Simulation summary

We ran PBE on MgLa6In in P1 and found that its cell parameter a is 3.751 angstrom, its b lattice parameter is 6.846 angstrom, its lattice parameter c is 11.13 angstrom, its mass density is 5.975 g/cm3, its ⟨d_NN⟩ is 3.409 angstrom and its average distance between In and its 12 nearest neighbours is 3.573 angstrom.

When Pb_Ga in GaInS₃ in #161 (1/8 substitution) is calculated with r2SCAN (remark: doubtful), the energy of substitution is 1.22 eV.

We ran r2SCAN+D3(BJ) on a 2D form of NbS₄Sn in #10 (2-layer) and found that its density of states within about 0.2 eV of the Fermi energy is 0.423 states/eV per atom.

We ran LDA on As_Se in 1T-SSeSn (x_As = 16.7%) (remark: doubtful) and found that its M_tot per cell is 0.010 Bohr magnetons and its maximum local spin moment is 0.003 Bohr magnetons.

We ran PBE on Co_Ru (next to 3 Ge, 6 Ru and 4 Si) in ordered RuGe₀.₅Si₀.₅ in #4 (1/16 substitution) and found that its computed energy separation between the highest filled and lowest empty states is 0.000 eV.

When the (112̄0) N₃TaW₂ surface in #187 (film thickness 5.8 Å) is calculated with PBE, the density of states within about 0.2 eV of the Fermi energy is 0.484 states/eV per atom.

We ran LDA on the (112̄0) surface plane of sodium bismuth disulfide (NaBiS₂) in #166 (film thickness 6.0 Å) and found that its ionization energy is 4.63 eV.

When a 2D form of ordered PbSe₀.₅S₀.₅ is calculated with HSE06@PBE, the conduction band minimum below the vacuum level is 2.84 eV.

We ran PBE+D3(BJ) on a 2D form of AlGaIn₂Se₄ and found that its electron effective mass is 0.19 mₑ.

When the (10-10) surface of Nb2N3 in P-3m1 (10.4 Å film) is calculated with LDA, the vacuum work function is 3.39 eV.

When α-tantalum metal is calculated with rev-vdW-DF2, the density of states within about 0.4 eV of the Fermi energy is 1.284 states/eV per atom, the shear modulus (VRH average) is 65.59 GPa, the Young's modulus (Voigt–Reuss–Hill average) is 177.2 GPa, the elastic tensor component C11 is 272.5 GPa, the elastic tensor component C12 is 160.1 GPa and the elastic tensor component C44 is 72.73 GPa. Experiment gives it a shear modulus of 69.2 GPa (bcc), a Young's modulus of 190 GPa, a C11 of 266.04 GPa (bcc, single crystal, 298 K, adiabatic), a C12 of 154.46 GPa (cubic, single crystal, 298 K) and a C44 of 82.6 GPa (single crystal).

When N₅Sc₃Y₂ in #12 is calculated with MACE-MPA-0 (machine-learned potential), the formation enthalpy is -1.82 eV atom⁻¹.